Calculated properties

When [CH3][N]1[Si]2[N]([CH3])[C]12[CH3] adsorbed on Ru(10-11) is calculated with rev-vdW-DF2 (remark: this method missed its lab check; a bond is so stretched that an adsorbate may be little more than its pieces), the formation energy relative to CH4(g), NH3(g), SiH4(g) and H2(g) is 0.99 eV.
When cyclic C(CHCH3)CHCHCHCHCH adsorbed on the Mo(110) surface is calculated with optB88-vdW//rev-vdW-DF2 (remark: the same calculation in rev-vdW-DF2 missed its lab check), the E_f (vs. CH4(g), H2(g)) is 5.03 eV.